First-principles data

Calculations on breakdown of Ru(CO)4 already adsorbed on Al/Ru-terminated RuAl(110) into Ru(CO)3* and CO* with r2SCAN+rVV10//rev-vdW-DF2 (remark: the same calculation in rev-vdW-DF2 missed its lab check; the energy of spin polarization is rev-vdW-DF2's; the barrier may be far too high, as the path may not begin at the reactant's lowest pose; it probably has a faster way to split; the saddle is mainly another motion than the bond's breaking; the slab's lower magnetic state isn't used; further bonds break past the saddle) yield an energy of the activated complex relative to the reactant in the gas phase of -5.33 eV.